Simulation summary

Calculations on the reaction SiH3SiH2* → SiH3* + SiH2* on Mo(321) with RPBE//rev-vdW-DF2 (remark: not checked against measurements; an adsorbate has partly split) yield a ΔE_r (each adsorbed species calculated separately) of -1.10 eV.
With r²SCAN+rVV10//rev-vdW-DF2, we obtain for SiI2CH2CHCH2* → CH2CHCH2* + SiI2* on Ni-terminated δ-Ni2Si(100) (b < a < c) (remark: not checked against measurements; a bond is so stretched that an adsorbate may be little more than its pieces) a ΔE_r (each adsorbed species calculated separately) of 0.38 eV.
With r²SCAN+rVV10//rev-vdW-DF2, we obtain for splitting of chemisorbed HN(CH3)2 into adsorbed N(CH3)2 and a hydrogen adatom on Si-terminated CoSi2(111) (remark: not checked against measurements) a ΔE_r (each adsorbed species calculated separately) of -0.17 eV.
Calculations on the reaction Cl* + H* → HCl(g) (recombinative desorption) at the two atoms of one dimer (Ge-Cl and Ge-H) on otherwise H-covered Ge(001)-2×1, strained by −1.5% in its plane (2.48 nm² cell) with HSE06-D3(BJ)//r²SCAN+rVV10 (remark: not checked against measurements) yield an energy change of reaction, final state = separated products of 2.08 eV, an energy change of reaction up to the adsorbed products of 1.75 eV and a ΔE_des of the gaseous product of 0.33 eV.
With r²SCAN+rVV10, we obtain for the reaction Ru(EtCp)2 → C14H17Ru* + H* (by C-H scission; Ru(EtCp)2 = bis(ethylcyclopentadienyl)ruthenium) at a full inhibitor layer of methoxytrimethylsilane (bound by SiMe3(OMe) → SiC4H11O* + ½ H2; 2.5 per nm²) on bare Ru(0001) surface (surface cell area 1.57 nm²) (remark: not checked against measurements) a final-state energy with products adsorbed, relative to reactants at infinite separation of -0.41 eV.
Calculations on the reaction O-H* + HfCpCl3 → O-Hf(C5H5)Cl2* + HCl (HfCpCl3 = trichloro(cyclopentadienyl)hafnium) on non-crystalline SiO2 with 4.1 surface OH groups per square nanometer (surface cell area 1.45 nm²) with optB88-vdW//r²SCAN+rVV10 (remark: not checked against measurements; one patch of a glass that a learned potential made; the slab has a lower form) yield a final-state energy with products adsorbed, relative to reactants at infinite separation of -0.97 eV, a reaction energy to the fully separated products, referenced to the separated reactants of -0.58 eV and a gaseous product desorption energy of 0.39 eV.
Calculations on the reaction CuI* + Al* → AlI* + Cu* on Cu(111) with optB88-vdW//rev-vdW-DF2 (remark: this method puts whole depositions too far uphill) yield a ΔE_r (each adsorbed species calculated separately) of -0.22 eV.
Calculations on the reaction SiN(CH3)2* + H* → HN(CH3)2* + Si* on Si-terminated MnP-type RhSi(011) (axes b < a < c) with optB88-vdW//rev-vdW-DF2 (remark: not checked against measurements) yield a ΔE_r (each adsorbed species calculated separately) of -0.21 eV.
With RPBE//rev-vdW-DF2, we obtain for O–O bond breaking (O2* → 2 O*) on Ir(111) at an acac precoverage of 1.9 per nm² (1.61 nm² cell, acac: acetylacetonate) (remark: not checked against measurements; an adsorbed state may be short-lived) a ΔE_r (each adsorbed species calculated separately) of -2.39 eV.
With r²SCAN+rVV10, we obtain for the reaction SiH2* → SiH* + H* (decomposition of an adsorbed fragment; the group's H moves to a surface Ge atom that is two bonds from its site) bridging the two atoms of one dimer (Ge and Ge) on otherwise clean 1 ML Ge/Si(001)-(2×1) (2.36 nm² supercell) (remark: not checked against measurements; the path was followed in a higher electronic state) a reaction energy ΔE of 0.49 eV.
With RPBE//rev-vdW-DF2, we obtain for the reaction CCHCHCHCO* → CHCHCHC* + CO* on Rh(211) (remark: not checked against measurements) a ΔE_r (each adsorbed species calculated separately) of -0.84 eV.
Calculations on the reaction Mo(C6H6)2* → Mo(cyclo[CCHCHCHCHCH])(C6H6)* + H* on Si-terminated tetragonal MoSi2(112) with rev-vdW-DF2 (remark: this method puts whole depositions too far uphill) yield a ΔE_r (each adsorbed species calculated separately) of -1.95 eV.
With optB88-vdW//rev-vdW-DF2, we obtain for Sc(N(CH3)2)* → Sc* + N(CH3)2* over the Al/Sc-terminated Al3Sc (111) surface (remark: this method puts whole depositions too far uphill) a ΔE_r (each adsorbed species calculated separately) of 0.91 eV.
Calculations on the reaction TiCpNCl3* → TiCpNCl2* + Cl* on N/Ti-terminated TiN(100) with optB88-vdW//rev-vdW-DF2 (remark: this method puts whole depositions too far uphill) yield a ΔE_r (each adsorbed species calculated separately) of -0.01 eV.
With r²SCAN+rVV10, we obtain for the reaction Si-F + H2 → Si-H + HF of one molecule with one Si-F bond in fluorosilicate glass (SiOF) with 7 atomic percent fluorine (model composition Si36F8O68) (for a single 1.58 Å bond judged typical, the attacked silicon binding fluorine at 1.58 Å and three oxygen atoms at 1.60, 1.61 and 1.61 Å, the leaving fluorine binding 1 Si) (remark: this method missed its lab check on reaction energies; the glass is a bond-switching model) a reaction energy (relative to the gas-phase molecule and pristine glass, by-product in the gas phase, negative if exothermic) of 1.50 eV.
With HSE06-D3(BJ)//r²SCAN+rVV10, we obtain for the etch step F2(g) → 2 F (together on a further Si), with the surface's Si-Si and Si-H parted (the first reaction of F2 near the Si-Si dimer bond of (*Si)2(*SiH)SiF) on Si(100)-(2×1), with one H on each dimer atom (1.18 nm² cell) (remark: not checked against measurements; other bonds change too) a ΔE from the separated reactants to the product of -7.29 eV.
Calculations on the reaction [C2H3O2]* + Mo(MeCp)(CO)2(NO) → [C2H3O2]Mo(MeCp)(CO)(NO)* + CO (Mo(MeCp)(CO)2(NO) = dicarbonyl(methylcyclopentadienyl)(nitrosyl)molybdenum) at a full inhibitor layer of acetic acid (bound by AcOH + NH2* → C2H3O2* + NH3; 4.3 per nm²) on amorphous Si3N4 with 4.3 NH2 and 4.3 NH per nm² (1.16 nm² cell) with r²SCAN+rVV10 (remark: not checked against measurements; its edge-sharing tetrahedra may be unusually reactive; one patch of a glass that a learned potential made; the slab has a lower form) yield a final-state energy with products adsorbed, relative to reactants at infinite separation of 0.76 eV and a reaction energy to the fully separated products, referenced to the separated reactants of 0.87 eV.
Calculations on CH3CH2OH(ads) → CH2CH2OH(ads) + H(ads) on the W(110) surface with r²SCAN+rVV10//rev-vdW-DF2 (remark: not checked against measurements) yield a ΔE_r (each adsorbed species calculated separately) of -0.78 eV.
With rev-vdW-DF2, we obtain for the reaction CH3C(O)CHC(CH2)O* + O* → CH2C(O)CHC(CH2)O* + OH* on Ni(111) (remark: not checked against measurements) a ΔE_r (each adsorbed species calculated separately) of 0.19 eV.
Calculations on the reaction cyclo[CH2CH2CHCHCH]* → CpH* + H* on Ni/Si-terminated NiSi(010) (axes b < a < c) with r²SCAN+rVV10//rev-vdW-DF2 (remark: not checked against measurements) yield a ΔE_r (each adsorbed species calculated separately) of -0.48 eV.
With rev-vdW-DF2//r²SCAN+rVV10, we obtain for the reaction AcOH → OAc* + H* (by O-H scission; AcOH = acetic acid) on non-crystalline HfO2 with 6.7 surface OH groups per square nanometer (surface cell area 1.19 nm²) (remark: not checked against measurements; one patch of a glass that a learned potential made; other bonds change too) a final-state energy with products adsorbed, relative to reactants at infinite separation of -1.30 eV.
Calculations on SiH3I* → SiH2I* + H* on the Si/Ti-terminated C54-TiSi2(131) surface (lattice parameters a < b < c) with rev-vdW-DF2 (remark: not checked against measurements) yield a ΔE_r (each adsorbed species calculated separately) of -0.46 eV.